Simulation summary

Cu2Sr3Ge3 (Cmcm) by r²SCAN+D3(BJ) → DOS within ~0.4 eV of EF 0.483 states/eV per atom
Au3V (P4/nmm), (001) facet, d_slab = 13.3 Å by r2SCAN meta-GGA → surface energy 1.2 J m⁻²
AgLaCaSi3 (Fmmm), Ge-on-Si substitution (site 1 of 2), 1-in-12 replacement by PET-OMat-S (machine-learned potential) → substitution energy E_sub 0.0 eV
Al3Ru2Mg, slab cut parallel to the (110) plane, approximately 9 Å thick, indexed in the unit cell of the ordered structure by GGA-PBEsol → DOS within ~0.2 eV of EF 0.542 states/eV per atom
BiSnAg (I4mm), (100) facet, d_slab = 8.4 Å by r²SCAN+D3(BJ)-ATM → DOS within ~0.2 eV of EF 0.453 states/eV per atom
Ca2Ag (I4/mmm) by r²SCAN+SOC (remark: doubtful: it includes the strain energy of another functional's geometry) → formation energy per atom -0.2 eV atom⁻¹
AlHgSCl (P3m1), (11-20) facet, d_slab = 9.1 Å by MACE-MPA-0 (machine-learned potential) → surface energy 0.2 J m⁻²
AgPSe (Pnma) by HSE06 hybrid DFT → DOS within ~0.4 eV of EF 0.064 states/eV per atom
galena (PbS) (Fm-3m), Ir-on-Pb substitution, dopant: Ir, 3.7% by HSE06 hybrid DFT → theoretical HOMO-LUMO gap 0.000 eV
AuRh2La2 (P4/mbm), (100) facet, d_slab = 3.7 Å by GGA-PBEsol → E_vac − EF 2.9 eV
Sc4Pd2CuGa (R-3m), Ge substituting for Ga, 1 in 4 by r²SCAN+D3(BJ) → DOS within ~0.4 eV of EF 0.618 states/eV per atom
MgY2In9 (P4/mmm), neutral Y-on-In antisite (site 1 of 4), 24-atom cell by r2SCAN meta-GGA → average nearest-neighbor outward relaxation at the defect site 0.001 angstrom, maximum displacement of a host atom from its unrelaxed position 0.089 angstrom
ZrTa2Ir9 (P4/mmm), neutral H interstitial, 24-atom cell, from the pure elements by r2SCAN meta-GGA → E_f 0.4 eV
TiZrS4 (P2/m), atomically thin sheet, N = 2 layers by HSE06+D3 → theoretical lowest direct band-gap energy E_dir 1.242 eV, hole conductivity effective mass (directional harmonic mean) 0.227 mₑ
Ta3V8Au (P3m1), neutral Ta vacancy (next to 4 Ta and 12 V), 36-atom cell, from the pure elements by OFR2 (remark: doubtful: it includes the strain energy of another functional's geometry) → E_f 5.8 eV
Rh4CoCr2V (I4/mmm) by GGA-PBEsol (remark: doubtful) → DOS within ~0.4 eV of EF 1.146 states/eV per atom, spin polarization near the Fermi level 18.22 %, highest spin moment of any atom 1.418 Bohr magnetons, E_mix (ref. VCr2Rh5 and VCr2Co5, both I4/mmm) 16.38 meV per atom
AlFeLa2O6 (C2/m) by HSE06 hybrid DFT (remark: not the ground state) → theoretical largest eigenvalue gap in the neighborhood of the Fermi level 3.613 eV, theoretical HOMO-LUMO gap 3.613 eV, highest spin moment of any atom 4.158 Bohr magnetons
Mg2Ca6Ba (P4/mmm), neutral Mg vacancy defect, 36-site supercell, all Δμ = 0 relative to the elemental phases by r2SCAN meta-GGA → E_f 0.3 eV
Sc2NiAl4Ge2 (I4/mmm), (001) surface, 9.3 Å film by HSEsol → theoretical bandgap 0.0 eV
Y3Se2S2 (C2/m), (001) facet, d_slab = 13.6 Å by WC → theoretical bandgap 0.0 eV
NiK2Cl4 (I4/mmm), (001) facet, d_slab = 15.0 Å by r2SCAN meta-GGA → mean NN distance 2.623 angstrom, slab thickness between the outermost nuclei 12.52 angstrom, smallest interatomic separation 2.387 angstrom
ScIn2Se4 (R-3m), sheet, 1 layer by rev-vdW-DF2 → cleavage energy 0.3 J m⁻²
Ga2In5P6As (Cm) by HSE06 hybrid DFT → theoretical largest eigenvalue gap in the neighborhood of the Fermi level 1.497 eV, theoretical HOMO-LUMO gap 1.497 eV
Al7Cu2Y2La (C2/m), neutral Cu self-interstitial, supercell size: 36 atoms by SOGGA → DOS within ~0.4 eV of EF 0.389 states/eV per atom
Al4C2SSe (I-4), Sb-on-Se substitution, 1-in-8 replacement by r2SCAN meta-GGA → substitution energy E_sub 3.8 eV
PdMg2 (I4/mcm), (100) facet, d_slab = 6.3 Å by HISS (remark: doubtful: it includes the strain energy of another functional's geometry) → surface energy 1.2 J m⁻²
SnAg3 (I4/mmm), neutral Sn vacancy defect, supercell size: 32 atoms by r2SCAN meta-GGA → average nearest-neighbor outward relaxation at the defect site -0.059 angstrom, maximum displacement of a host atom from its unrelaxed position 0.124 angstrom
CuNiCa3 (P21/m) by r2SCAN meta-GGA → formation energy per atom 0.0 eV atom⁻¹
cinnabar-type CdTe (P3121), Ni substituting for Cd, 1 in 12 by r²SCAN+rVV10 → total magnetic moment per cell 2 Bohr magnetons, highest spin moment of any atom 1.348 Bohr magnetons
HfIn2MgO6 (R3), neutral O vacancy defect (site 1 of 2), 40-site supercell, all Δμ = 0 relative to the elemental phases by optB86b-vdW (remark: doubtful: it includes the strain energy of another functional's geometry) → E_f 4.6 eV
Co2Fe3Mn (Cmmm), (100) facet, d_slab = 7.9 Å by vdW-DF-cx → E_vac − EF 4.5 eV
In3GeO6 (Cmc21), neutral Ge-on-In antisite (5-fold site), supercell size: 40 atoms by r2SCAN meta-GGA → DOS within ~0.4 eV of EF 0.082 states/eV per atom